A Ga atom (bonded to 4 O at 1.84 to 1.87 Å) (the lower in coupling of 2 such) in amorphous InGaZnO4 quenched at 270 K/ps (quenched sample no. 2, free of defects) was studied in r²SCAN with semicore states (remark: such values missed their lab check; a learned potential made the glass), where its ⁷¹Ga C_Q equals -10.5 MHz.

Within HSE06-D3(BJ)//r²SCAN+rVV10 with a ωB97M-V cluster correction, the etch step (*O)SiF3 + HF(g) → *OH + SiF4(g) (HF breaking the last Si-O back bond; once the site has reacted with 1 HF) on amorphous SiO2 with 4.1 F per nm² (at the Si that starts bonded to F at 1.56, F at 1.57, F at 1.57 and O at 1.61 Å, whose 1.61 Å bond breaks, 1.45 nm² cell) (remark: r2SCAN+rVV10 missed its lab check on barriers; one patch of a glass that a learned potential made; one site of one small amorphous model; the surface is metastable, as it has a lower form) is found to have a barrier height ΔE‡ above the adsorbed pre-reaction complex of 1.12 eV, a ΔETS vs. isolated reactants of 0.89 eV and a reverse barrier from the adsorbed products of 1.33 eV.